Calculated properties

RhSi (Pnma), B diffusing interstitially by r2SCAN+rVV10 on rescaled r2SCAN geometries (remark: not checked against measurements) → migration barrier for diffusion along [100] (without zero-point energy) 0.94 eV, migration barrier for diffusion along [100] (with zero-point energy from r2SCAN) 0.94 eV
NiSi (Pnma), Cl diffusing interstitially, at the energy minimum Cl displaces one Si atom and sits on its lattice site by r2SCAN+rVV10 on rescaled r2SCAN geometries (remark: not checked against measurements; the small cell strains the interstitial, raising its energy; the small cell strains the saddle, raising its energy; an unconverged hop may be higher; a lower path may have been missed; reaching this path from the most stable site may cost more) → migration barrier for diffusion along [100] (without zero-point energy) 1.65 eV, migration barrier for diffusion along [100] (with zero-point energy from r2SCAN) 1.67 eV